DFT results

* ordered Cd₀.₇₅Hg₀.₂₅S₀.₂₅Te₀.₇₅ (Pm), 1.5 GPa: TASK calculated direct gap Eg,dir 1.243 eV